{"formula": "orthorhombic Be3ZnSe4(230)", "sg": "Pmn2_1", "xc": "r2SCAN+rVV10", "IP [eV]": 6.23}
{"formula": "monoclinic Ti5Si3Te", "sg": "P2_1/c", "xc": "r2SCAN meta-GGA", "ΔEf [eV per atom]": -0.80}